amorphous InGaZnO4, O atom (bonded to 1 In, 1 Ga and 1 Zn; 4.00 Å from the defect) at an O vacancy (charge 0; the missing O was bonded to 2 In, 1 Ga and 1 Zn; nearest metals In at 1.8 Å, Zn at 1.9 Å, Ga at 2.2 Å, In at 2.7 Å and Zn at 3.2 Å)
functional: HSE06 on r²SCAN geometries
remark: such values missed their lab check; a learned potential made the glass
quadrupole coupling C_Q of ¹⁷O: 4.48 MHz